SnIn15O24 (#148) by DFT (r2SCAN) => ωp 2.34 eV, root-mean-square Fermi velocity 9.27 ×10⁵ m/s, ρλ 82.9 ×10⁻¹⁶ Ω m², minimum plasma frequency 2.33 eV, maximum plasma energy ħω_p 2.35 eV, figure of merit ρλ along the optimal transport axis 82.3 ×10⁻¹⁶ Ω m²
TaMnMg2N4 (#10) by DFT (r2SCAN) => ωp 2.21 eV, root-mean-square Fermi velocity 3.37 ×10⁵ m/s, ρλ 36.1 ×10⁻¹⁶ Ω m², minimum plasma frequency 1.70 eV, maximum plasma energy ħω_p 2.60 eV, figure of merit ρλ along the optimal transport axis 28.0 ×10⁻¹⁶ Ω m²